Calculated properties

According to PET-MAD-S 1.6 (machine-learned potential), orthorhombic Hf3NbC3N in #38 has a lowest Γ-point phonon frequency excluding acoustic modes (imaginary reported as negative) of 115.2 cm⁻¹.

According to CHGNet 0.3.0 (machine-learned potential), rhombohedral CuB2SiO6 in #148 has a lowest Γ-point phonon frequency excluding acoustic modes (imaginary reported as negative) of 154.6 cm⁻¹.

At the MACE-MPA-0 (machine-learned potential) level, Pd5P in Cmme shows a lowest Γ-point phonon frequency excluding acoustic modes (imaginary reported as negative) of -152.2 cm⁻¹.

At the MACE-MPA-0 (machine-learned potential) level, Ti3Ru2Ga3 in P-62m shows a lowest Γ-point phonon frequency excluding acoustic modes (imaginary reported as negative) of 83.95 cm⁻¹.

According to PET-OMAD-S+D3(BJ) (machine-learned potential), monoclinic Sr2GaP2O8F2 in #14 (ε_biax = +1.5% in the (001) plane) has a lowest Γ-point phonon frequency excluding acoustic modes (imaginary reported as negative) of 64.16 cm⁻¹.

At the GGA-PBEsol level, B2 RuGa (ε_biax = +1.5% in the (001) plane) shows a lowest Γ-point phonon frequency excluding acoustic modes (imaginary reported as negative) of 211.4 cm⁻¹.

At the GGA-PBEsol level, tetragonal Co2PtPd in #129 shows a lowest Γ-point phonon frequency excluding acoustic modes (imaginary reported as negative) of 59.50 cm⁻¹.

At the PET-OMat-S (machine-learned potential) level, tetragonal ordered Hf0.75Zr0.25Fe in #123 shows a lowest Γ-point phonon frequency excluding acoustic modes (imaginary reported as negative) of 54.05 cm⁻¹.

At the GGA-PBEsol level, Ti3MoCo2Cu2 in P4mm shows a lowest Γ-point phonon frequency excluding acoustic modes (imaginary reported as negative) of 81.20 cm⁻¹.

According to GGA-PBEsol, Nb6V5Ni in Immm has a lowest Γ-point phonon frequency excluding acoustic modes (imaginary reported as negative) of 110.2 cm⁻¹.

According to GGA-PBEsol, hexagonal In2SnO in #194 has a lowest Γ-point phonon frequency excluding acoustic modes (imaginary reported as negative) of -111.9 cm⁻¹.

According to MACE-MPA-0 (machine-learned potential), tetragonal LaZnGa2Al4 in #123 has a lowest Γ-point phonon frequency excluding acoustic modes (imaginary reported as negative) of 35.15 cm⁻¹.

According to PET-OMAD-S (machine-learned potential), tetragonal BaPd2AsSb in #139 has a lowest Γ-point phonon frequency excluding acoustic modes (imaginary reported as negative) of 56.25 cm⁻¹.

According to MACE-MPA-0+D3(BJ) (machine-learned potential), orthorhombic C14H8ClNO2 in #19 (1.5 GPa) (remark: doubtful: it relaxed to a cell whose proportions differ from the given one's by over 8%) has a lowest Γ-point phonon frequency excluding acoustic modes (imaginary reported as negative) of 18.74 cm⁻¹.

At the PET-OMat-S (machine-learned potential) level, orthorhombic YCrFeCoC in #47 shows a lowest Γ-point phonon frequency excluding acoustic modes (imaginary reported as negative) of 115.0 cm⁻¹.

According to PET-OMAD-S (machine-learned potential), orthorhombic Ba2Sc2S5 in #46 has a lowest Γ-point phonon frequency excluding acoustic modes (imaginary reported as negative) of 49.65 cm⁻¹.

According to PET-OMat-S (machine-learned potential), RuPt2Ni2Co5 in P4mm has a lowest Γ-point phonon frequency excluding acoustic modes (imaginary reported as negative) of 66.70 cm⁻¹.

At the PET-MAD-S 1.6 (machine-learned potential) level, HfTiGe in P4/nmm shows a lowest Γ-point phonon frequency excluding acoustic modes (imaginary reported as negative) of 81.77 cm⁻¹.

At the PET-OMat-S (machine-learned potential) level, monoclinic Pd3Ni7 in #12 shows a lowest Γ-point phonon frequency excluding acoustic modes (imaginary reported as negative) of 92.53 cm⁻¹.

At the PET-OMat-S (machine-learned potential) level, tetragonal Ba2Pt4In3Ga in #115 shows a lowest Γ-point phonon frequency excluding acoustic modes (imaginary reported as negative) of -33.24 cm⁻¹.

According to LDA, A15 V3Sn in Pm-3n has a lowest Γ-point phonon frequency excluding acoustic modes (imaginary reported as negative) of 90.56 cm⁻¹.

According to PET-OMAD-S (machine-learned potential), tetragonal Sc3Rh2Pt in #123 has a lowest Γ-point phonon frequency excluding acoustic modes (imaginary reported as negative) of 76.31 cm⁻¹.

According to PET-MAD-S 1.6 (machine-learned potential), tetragonal Ta8Pt in #139 has a lowest Γ-point phonon frequency excluding acoustic modes (imaginary reported as negative) of 67.21 cm⁻¹.

At the PET-OMat-S (machine-learned potential) level, tetragonal TbMnSb2 in #129 shows a lowest Γ-point phonon frequency excluding acoustic modes (imaginary reported as negative) of 56.22 cm⁻¹.

At the GGA-PBEsol level, cubic InF3 in #221 shows a lowest Γ-point phonon frequency excluding acoustic modes (imaginary reported as negative) of 101.8 cm⁻¹, an average electronic part of the relative permittivity of 2.131, a directionally averaged long-wavelength refractive index of 1.460 and a linear birefringence (e-ray index minus o-ray index) of 0.000. Experiment gives InF3 (R-3c) a refractive index of 1.453 (at 589 nm, only one index listed).

According to MACE-MPA-0 (machine-learned potential), trigonal HfTi3Si2C6 in #156 has a lowest Γ-point phonon frequency excluding acoustic modes (imaginary reported as negative) of 48.53 cm⁻¹.

At the HSE level, tetragonal MgTaOs2 in #123 shows a lowest Γ-point phonon frequency excluding acoustic modes (imaginary reported as negative) of 115.6 cm⁻¹.

At the HSE level, rhombohedral La2FeTe in #166 shows a lowest Γ-point phonon frequency excluding acoustic modes (imaginary reported as negative) of 73.00 cm⁻¹.

At the PET-MAD-S 1.6 (machine-learned potential) level, orthorhombic Y5ScZn6 in #71 shows a lowest Γ-point phonon frequency excluding acoustic modes (imaginary reported as negative) of 54.44 cm⁻¹.

At the MACE-MPA-0 (machine-learned potential) level, rhombohedral LaAlP2O6 in #166 shows a lowest Γ-point phonon frequency excluding acoustic modes (imaginary reported as negative) of -57.09 cm⁻¹.

At the PET-OMat-S (machine-learned potential) level, Nb2RhCu3Al2 in P3m1 shows a lowest Γ-point phonon frequency excluding acoustic modes (imaginary reported as negative) of 101.5 cm⁻¹.

At the r²SCAN level, beta-Mn2V2O7 in #12 shows a lowest Γ-point phonon frequency excluding acoustic modes (imaginary reported as negative) of 80.06 cm⁻¹.